According to r2SCAN+rVV10, Zr3S4 in No. 221 has a total magnetic moment per atom of 0.0 μB/atom.
According to GGA-PBE, Ta2WC in No. 194 has a total magnetic moment per atom of 0.0 μB/atom.
According to r2SCAN+rVV10, CoFeTe2 in No. 164 has a total magnetic moment per atom of 0.0 μB/atom.
According to GGA-PBE, Y5Co2 in C2/c has a total magnetic moment per atom of 0.0 μB/atom.